Computed values

With GGA-PBEsol, we obtain for V8Cr3W (C2/m) a mean distance from Cr to its 14 nearest neighbours of 2.702 Å and a mean distance from W to its 14 nearest neighbours of 2.712 Å.